Calculated properties

1. α-gallium nitride, vacancy–Zn defect pair (V$_{\mathrm{N}}$–Zn$_{\mathrm{Ga}}$), charge +1, spin 1/2, about Cs symmetry, nucleus: Ga with 4 N at 1.93 to 1.98 Å, 3.08 Å from the atom with the most spin, mean of 2 alike: hybrid DFT (HSE06) (remark: this charge is never the stable one; rough, as it's sensitive to the k-mesh; the isotropic part lacks core polarization) isotropic hf interaction constant a of ⁶⁹Ga 29.1 MHz, dipolar hyperfine coupling T(⁶⁹Ga) (A∥ = A$_{iso}$ + 2T) 1.84 MHz
2. beta-Ga2O3 (space group C2/m), Be on Ga's site next to Mg on Ga's site, charge -1, spin 1/2, on the Ga site with 4 O at a mean 1.84 Å and the Ga site with 6 O at a mean 2.00 Å, about C1 symmetry, nucleus: Ga with 4 O at 1.81 to 1.91 Å, 1.91 Å from the atom with the most spin: hybrid DFT (HSE06) (remark: the isotropic part lacks core polarization) isotropic hf interaction constant a of ⁶⁹Ga -80.5 MHz, dipolar hyperfine coupling T(⁶⁹Ga) (A∥ = A$_{iso}$ + 2T) -1.37 MHz